Calculated properties

MoTe2 in P-6m2, hexagonal, +3% biaxial strain parallel to (0001) by rev-vdW-DF2 → energy relative to the unstrained cell 20.02 meV/atom, mean in-plane stress, positive in tension 3.653 GPa
ScRh5 in Cmmm, orthorhombic by MACE-MPA-0 (machine-learned potential) → highest zone-centre vibration of the computed cell 227.3 cm⁻¹
beta-PbO2 in P42/mnm, -0.75% uniaxial strain along [100] by r2SCAN+rVV10 (remark: doubtful: the cells may differ in a second way, such as a distortion that only some of them made, so their differences needn't come from the stated change) → energy relative to the unstrained cell -0.384 meV/atom, uniaxial stress, positive in tension -0.029 GPa
NiPd3In2 in P-3m1 by hybrid DFT (HSE06) → formation energy -0.50 eV per atom
LaInS2 in P6_3/mmc, hexagonal by DFT (LDA) → computed smallest direct gap 1.920 eV
ZnCd4S2Se3 in R3m, rhombohedral by DFT-PBEsol → hole mass (harmonic mean over directions) 0.201 m_e
Al4SiGe3O14 in R-3m, rhombohedral by SCAN+rVV10 (remark: doubtful: it includes the strain energy of another functional's geometry) → formation energy -2.45 eV per atom
VGeP in P4/nmm, on the lattice of TaGeP by hybrid DFT (HSE06) → density of states within about 0.2 eV of the Fermi level 0.184 states/eV per atom